Computed values

Compound & System & Method & Remark & Transition level above valence band of amorphous InGaZnO4 (+2/0) [eV] & Transition level below conduction band of amorphous InGaZnO4 (+2/0) [eV] & Transition level above valence band of amorphous SiO2 (+2/0) [eV] & Transition level below conduction band of amorphous SiO2 (+2/0) [eV] \\
\hline
near-interface oxygen vacancy in a-SiO$_2$/a-InGaZnO$_4$ & 1.6 Å into the amorphous SiO2 from interface 1, at a site bonded to 2 Si + 1 Zn & HSE06 & one site in one model; one charge is only metastable; this method missed its lab check & 3.17 & -0.55 & 3.65 & 3.82 \\